DFT results

Compound  Space group  System  Theory  Result
LaPt₂Ga  No. 62  palladium substitutional on platinum (5-fold site), substituted fraction x = 1/16  r2SCAN meta-GGA  average DOS within approximately ±0.4 eV of the Fermi level 0.489 states/eV per atom
Hf₂TiCu₄Si₄  No. 12  neutral vacant copper site, 33-atom supercell  HSE06 hybrid DFT  average DOS within approximately ±0.4 eV of the Fermi level 0.314 states/eV per atom
Ag₂CuAl₄  No. 44  neutral vacant silver site (next to 2 Ag, 9 Al and 1 Cu), 35-atom supercell  DFT (PBEsol)  average DOS within approximately ±0.4 eV of the Fermi level 0.342 states/eV per atom
FePt₂Ni  No. 123  manganese substitutional on nickel, substituted fraction x = 1/8  DFT (PBEsol)  average DOS within approximately ±0.4 eV of the Fermi level 0.971 states/eV per atom; spin polarisation in the vicinity of the Fermi level -44.19 %; net spin magnetization integrated over the cell 39.69 Bohr magnetons; max. atomic spin moment ms 3.293 Bohr magnetons
MgCu₂Zn₁₀  No. 2  neutral vacant copper site, 26-atom supercell  DFT-LDA  average DOS within approximately ±0.4 eV of the Fermi level 0.298 states/eV per atom
Sc₄Ag₂CuAl  No. 166  -  WC  average DOS within approximately ±0.4 eV of the Fermi level 0.906 states/eV per atom
Fe₄Pt₂Pd₅Ni₅  No. 8  lithium substitutional on nickel (site 3 of 3), doped with 20% lithium  HSE06 hybrid DFT  average DOS within approximately ±0.4 eV of the Fermi level 0.290 states/eV per atom; spin polarisation in the vicinity of the Fermi level -32.08 %; net spin magnetization integrated over the cell 19.61 Bohr magnetons; max. atomic spin moment ms 3.627 Bohr magnetons
Zr₅Sn₃P  No. 193  -  HISS  average DOS within approximately ±0.4 eV of the Fermi level 0.390 states/eV per atom
Zr₄AlN₂  No. 63  phosphorus substitutional on nitrogen, doped with 12.5% phosphorus  HSE06 hybrid DFT  average DOS within approximately ±0.4 eV of the Fermi level 0.330 states/eV per atom
MgPd₇Sb₂As₂  No. 12  lead substitutional on arsenic, substituted fraction x = 1/8  DFT (PBEsol)  average DOS within approximately ±0.4 eV of the Fermi level 0.454 states/eV per atom
Ti₄C₃Ge  No. 194  indium substitutional on germanium, doped with 16.7% indium  DFT (PBEsol)  average DOS within approximately ±0.4 eV of the Fermi level 0.274 states/eV per atom
Ta₃TiC₃Si  No. 8  -  HISS  average DOS within approximately ±0.4 eV of the Fermi level 0.243 states/eV per atom
Ca₂RhPt₃  No. 166  -  HSE12s  average DOS within approximately ±0.4 eV of the Fermi level 0.413 states/eV per atom
Mg₂Sc₆CO  No. 225  -  DFT-LDA  average DOS within approximately ±0.4 eV of the Fermi level 0.952 states/eV per atom
Ni3AuO  Pm-3m  N substituting for O, 1 in 7  r2SCAN meta-GGA  average DOS within approximately ±0.4 eV of the Fermi level 1.156 states/eV per atom
MoPt2SiGe2  Pmc21  -  r²SCAN+rVV10  average DOS within approximately ±0.4 eV of the Fermi level 0.228 states/eV per atom